InFeB2O6 (space group R-3), Zn_{In} defect, site fraction 1/4 / HSE06 hybrid DFT (remark: not the ground state; doubtful: the run may have ended in a false, metastable or unconverged electronic or spin state) / theoretical max. energy gap near EF: 2.936 eV / theoretical E_LUMO − E_HOMO: 0.000 eV
CaPdIn (space group P31m), neutral V_{Pd} defect (next to 3 Ca and 6 In), 27-atom supercell / r2SCAN meta-GGA / density of states within about 0.4 eV of the Fermi energy: 0.465 states/eV per atom
MgBe2N2 (space group P-3m1) / r2SCAN+D3(BJ)-ATM / formation energy: -1.26 eV atom⁻¹
PbSn3Se4 (space group Cmmm) / DFT (PBEsol) / B0: 55 GPa
ZrRuAl (space group Cmcm), neutral Ru_{Al} defect, 36-atom supercell / r2SCAN meta-GGA / avg. 1NN radial relaxation around the defect (+ outward, − inward): -0.008 Å / maximum host-atom displacement: 0.122 Å
Li2H6PtO6 (space group P-3), Cd_{Li} defect, site fraction 1/6 / rev-vdW-DF2 (remark: doubtful) / total spin magnetic moment of the cell: 0.490 μ_B / largest single-site spin moment (m_max): 0.089 μ_B
cesium octahydridotriborate (space group Cmcm), Si_{B} defect (5-fold site), site fraction 1/18 / HSE06 hybrid DFT / lattice parameter a: 7.661 Å / b: 8.672 Å / lattice constant c: 9.334 Å / avg. dopant–NN distance (2 neighbors): 1.499 Å / ΔV/V (per-atom volumes): 5.756 %
BaSrGa6AlIn (space group Imm2) / BEEF-vdW (remark: doubtful: it includes the strain energy of another functional's geometry) / formation energy: -0.36 eV atom⁻¹
MgRhSb(110) surface (space group F-43m), film thickness 8.7 Å / HSE06 hybrid DFT / theoretical bandgap energy: 0.00 eV
TaNb4Mo5(110) surface (space group P4/mmm), film thickness 9.0 Å / r2SCAN+SOC (remark: doubtful: it includes the strain energy of another functional's geometry) / surface energy per unit area: 2.75 J/m2
CoPtCuAl5 (space group P4mm) / r2SCAN+rVV10 / magnetic moment: 0.10 Bohr magnetons per atom
HfWSi(100) surface (space group Pnma), film thickness 13.8 Å / r2SCAN meta-GGA / mean nearest-neighbour distance: 2.562 Å / distance between the top and bottom atomic planes of the slab: 12.78 Å / minimum atomic pair distance r_min: 2.400 Å
KCoCl3 (space group P6_3/mmc) / SCAN+rVV10 / largest single-site spin moment (m_max): 2.632 μ_B
Ca3Zn4 (space group Immm), (010) surface, 8.8 Å film / MACE-MPA-0 (machine-learned potential) / surface energy per unit area: 0.73 J/m2
zircon-type LuCrO4, neutral V_{Lu} defect, 36-atom supercell / DFT (PBEsol) / density of states within about 0.4 eV of the Fermi energy: 0.414 states/eV per atom / degree of spin polarisation around EF: 51.00 % / total spin magnetic moment of the cell: 2.855 μ_B / largest single-site spin moment (m_max): 0.836 μ_B
Co2Zn2Ga(100) surface (space group P4/mbm), film thickness 11.8 Å / DFT (PBEsol) / mean nearest-neighbour distance: 2.344 Å / distance between the top and bottom atomic planes of the slab: 10.29 Å / minimum atomic pair distance r_min: 2.231 Å